Computed values

Compound	Symmetry	Method	Remark	Formation energy [eV per atom]
CoRh	Fd3̄m	rSCAN	doubtful: it includes the strain energy of another functional's geometry	0.04